Simulation summary

AlCo (Pm-3m, #221), (123)[-1-11] shear loading, all other σij = 0 by RPBE (remark: the same calculation in r2SCAN missed its lab check) -> ideal shear strength (first maximum of the true stress) 11.3 GPa
AlAs (F-43m), in shear on (001) along [110], other stresses relaxed by r2SCAN (remark: this method missed its lab check) -> ideal shear strength (first maximum of the true stress) 13.3 GPa, normalized ideal shear strength τ_max/G 0.228